Computed values

TASK on r2SCAN geometries gives InAs:Si (F-43m, N_Si = 2.8×10²⁰ cm⁻³, 1.56% of In sites) (without spin-orbit coupling, r2SCAN+rVV10 cell size and shape kept as before doping, periodically spaced neutral dopants) (remark: not checked against measurements) a zone-folding-corrected Fermi velocity ratio v$_F$(doped)/v$_F$(undoped band) of 0.99, a Bloch spectral weight of the unfolded band at the Fermi level E$_F$ of 93 %, a projection of the band onto Si atoms at the Fermi surface of 3.5 % and a site-projected band weight at the Fermi surface (replaced atom, before doping) of 0.9 %.
PBE0-D3(BJ) gives the gas-phase reaction AlMe2Ph → AlMe2 + Ph (remark: not checked against measurements) a bond dissociation enthalpy, ΔH_298 of 375.2 kJ mol⁻¹ and a ΔrS(298 K, 1 bar) of 171 J/(mol K).
a mean-field microkinetic model on rev-vdW-DF2 (worse than guessing on published processes) predicts that thermal ALD of RuSi on Ru/Si-terminated CsCl-type RuSi(110) from Ru(acac)2(CO)2, then SiHCl3, then H2 (doses: 10 Pa for 2 s then 100 Pa for 10 s then 100 Pa for 10 s, with 5 s purges, acac: acetylacetonate) (remark: this model missed its lab check; the model has no sink for the precursor's carbon, so any that stays limits growth; some by-products' volatility is assumed; saturation is unsure, as dense layers rebuild the surface; self-limited growth, off the film's composition, with solid SiO2 favoured; the amount may depend on the film's assumed reach) has a net GPC (Ru, 300 °C) of 0.41 atoms/nm² and a net GPC (Si, 300 °C) of 0.61 atoms/nm².
r2SCAN-D4//PBE0-D3(BJ) gives the gas-phase reaction [CrO2Cl2]2 → 2 CrO2Cl2 (remark: not checked against measurements; the dimer is a loose pair) an enthalpy of dissociation at 298 K of 7.3 kJ mol⁻¹.